As1 Mg1 P1 (C222), [001]–[010] shear strain: +2.25%
functional: HSE06 hybrid DFT
mean distance to the nearest neighbour: 2.378 Å
shortest distance from P to its first shell of neighbours: 2.202 Å
longest distance from P to its first shell of neighbours: 2.616 Å

Ag3 F7 Mn1 (Cm)
functional: MS-PBEl
largest spin moment on one atom: 2.741 μB